Simulation summary

When the Si–N bond-breaking step in wet etching of silicon nitride by aqueous H3PO4 (Si(OH)-NH at one corner of a Si4(NH)6 cage cluster, H at the others) (3 additional explicit H₂O, etchant at 1 mol L⁻¹, associative reaction path) is calculated with ωB97M-V/SMD//B3LYP-D4 (remark: this method missed its lab check), the electronic energy of INT4 (adduct) relative to the separated reactants is -104.3 kJ/mol and the ΔEel of the Si–N bond-breaking transition state TS3 vs. separated reactants is -101.2 kJ/mol.